First-principles data

Crystal	Space group	System	Theory	Result
monoclinic MgNi3P2	C2/m	-	r2SCAN	fraction of the positive contribution to thermal expansion canceled by modes with negative Grüneisen parameters at room temperature (r2SCAN) 0.00 %; r2SCAN full-QHA average linear CTE at room temperature 13.7 ppm/°C; (∂T/∂P)_S at room temperature (r2SCAN) 3.79 K/GPa
cubic Sc3SnB	Pm-3m	-	the Boltzmann equation for a metal (on r2SCAN's electron-phonon coupling, with PBEsol's spin-orbit correction)	300 K mean free path of conduction electrons 11.2 nm; phonon contribution to the electrical resistivity at room temperature 59.34 μΩ·cm; r2SCAN square-wire resistivity ρ (w = 8 nm, T = 300 K, any SOC correction included) 133.2 μΩ·cm; Drude momentum relaxation time of electrons at room temperature in r2SCAN, with any spin-orbit coupling correction included 36.6 fs; maximum-to-minimum directional resistivity ratio from r2SCAN with any spin-orbit coupling correction 1.00; minimum over directions of the phonon-limited resistivity ρ at room temperature (r2SCAN, with SOC correction if any) 59.34 μΩ·cm
monoclinic Dy2BC	C2/m	-	r2SCAN with the coupling to phonons	γ (r2SCAN, with SOC correction if any) 5.06 mJ/(mol K²)
tetragonal Ag2ZnGeTe4	I-4	-	r2SCAN+rVV10	lattice contribution to the thermal conductivity along a at room temperature (Boltzmann transport, r2SCAN functional) 1.25 W/m·K; lattice contribution to the thermal conductivity along b at room temperature (Boltzmann transport, r2SCAN meta-GGA) 1.25 W/m·K; r2SCAN BTE lattice thermal conductivity along c at room temperature 1.18 W/m·K; phonon mean free path at 50% cumulative lattice thermal conductivity at room temperature (BTE, r2SCAN) 44.1 nm; average lattice thermal conductivity κ_L at room temperature without isotope scattering (Boltzmann transport equation, r2SCAN) 1.24 W/m·K; four-phonon scattering fraction for heat-carrying modes at room temperature from the Boltzmann transport equation with r2SCAN 27.5 %
monoclinic Sc6SbS5	C2/m	-	Ziman's formula (on r2SCAN's electron-phonon coupling, with PBEsol's spin-orbit correction)	temperature coefficient of the phonon-limited resistivity at room temperature (r2SCAN, with any spin-orbit correction) 0.364 % per K
tetragonal Cu2AlBS4	I-4	-	r2SCAN, quasi-harmonic to first order	average linear CTE at room temperature (r2SCAN) 8.7 ppm/°C; mean linear CTE (300–1000 K, r2SCAN) 10.0 ppm/°C; thermodynamic Gruneisen parameter γ_th at room temperature from the r2SCAN meta-GGA 1.242; α_V B_T (300 K, r²SCAN) 2.61 MPa/K
LaTaO4	Cmc21	-	r2SCAN	formation energy -3.5 eV per atom
(11-20) rhombohedral Ti5VFe4 surface	R-3m	-	r2SCAN	surface formation energy 2.4 J/m2
orthorhombic Y3ThBi4	Cmmm	-	Ziman's formula (on r2SCAN's electron-phonon coupling, with PBEsol's spin-orbit correction)	temperature coefficient of the phonon-limited resistivity at room temperature (r2SCAN, with any spin-orbit correction) 0.348 % per K
Mg2MnGa3	Cmcm	(111) surface	r2SCAN	electron work function 3.9 eV
orthorhombic strontium peroxide	Pnma	-	HSE06	calculated E_gap 4.6 eV
NaLiZn3O4	Cm	-	DD-r2SCANH with spin-orbit coupling	bandgap difference (lowest direct − fundamental, DD-r2SCANH) 0.00 eV
orthorhombic MgMnTiO4	Imma	-	time-dependent r2SCAN	energy loss at the strongest EEL peak by time-dependent density functional theory 23.4 eV
orthorhombic silicon monosulfide	Pnma	-	HSE06 with spin-orbit coupling	calculated E_gap 0.3 eV
orthorhombic Y4HgTe3	Cmmm	-	r2SCAN+rVV10	width of the hyperbolic energy window 0.00 eV; chroma √(a*² + b*²) 6; lightness in CIE L*a*b* colour space 64; a* 4; b* (yellowness/blueness) 5; smallest principal plasma frequency ħω_p 2.35 eV
orthorhombic CaPb3Se4	Cmmm	-	r2SCAN+rVV10	V/N 28 Å^3/atom